Calculated properties

TlBa3N3 [P63/m] was studied in r2SCAN, where its shear elastic modulus equals 29 GPa and its modulus of elasticity equals 73 GPa.
Within r2SCAN, Cu15O8 [R-3m] is found to have a shear elastic modulus of 7 GPa and a modulus of elasticity of 19 GPa.
Within r2SCAN+rVV10, boron subarsenide (B6As) is found to have a shear elastic modulus of 184 GPa and a modulus of elasticity of 419 GPa.
Ga2As2HBr [R3m] was studied in r2SCAN+rVV10, where its shear elastic modulus equals 23 GPa and its modulus of elasticity equals 58 GPa.
GdAu3O6 [R-3] was studied in r2SCAN, where its shear elastic modulus equals 52 GPa and its modulus of elasticity equals 141 GPa.
CaZr2MoIn2 [P4/mmm] was studied in PBEsol, where its shear elastic modulus equals 37 GPa and its modulus of elasticity equals 98 GPa.
Lu3Mg2GaTi2O12 [I41/acd] was studied in r2SCAN, where its shear elastic modulus equals 78 GPa and its modulus of elasticity equals 201 GPa.
Na4Zn3V3O12Cl [R3c] was studied in r2SCAN, where its shear elastic modulus equals 14 GPa and its modulus of elasticity equals 37 GPa.
Ca4NdO5 [I4/m] was studied in r2SCAN, where its shear elastic modulus equals 80 GPa and its modulus of elasticity equals 198 GPa.
Ti3Nb2CN4 [P-3m1] was studied in r2SCAN, where its shear elastic modulus equals 194 GPa and its modulus of elasticity equals 481 GPa.
Zn8Si18O41(BO3)2 [C2] was studied in r2SCAN, where its shear elastic modulus equals 33 GPa and its modulus of elasticity equals 79 GPa.
Within r2SCAN, pyrite-type zinc diselenide is found to have a shear elastic modulus of 30 GPa and a modulus of elasticity of 79 GPa.